DFT results

At the transition-state theory on rev-vdW-DF2//r2SCAN+rVV10 (no better than guessing on published processes) level, the initial uptake of bis(ethylcyclopentadienyl)ruthenium after the inhibitor C6H6 (100 Pa; a full layer wherever it stays) on bare Ru(0001) versus amorphous Si3N4 with 4.3 NH2 and 4.3 NH per nm² (precursor at 10 Pa) (remark: this method missed its lab check on sticking probabilities; first steps on ideal surfaces, not a film's selectivity; one patch of a glass that a learned potential made; the slab has a lower form; this approach missed its lab check on selectivity; uptake on Ru(0001) is rough; uptake on Si3N4 is rough) shows a log10 of the relative uptake rate on Ru(0001) versus Si3N4 at 150 °C of 8.3.